Calculated properties

| compound | space group | method | square root of the per-axis mean-square displacement (MSD) of Ca at 0 K [Å] | square root of the per-axis mean-square displacement (MSD) of B at 0 K [Å] | square root of the per-axis mean-square displacement (MSD) of S at 0 K [Å] |
|---|---|---|---|---|---|
| CaB$_4$S$_7$ | Pmn2$_1$, No. 31 | r2SCAN meta-GGA | 0.067 | 0.057 | 0.047 |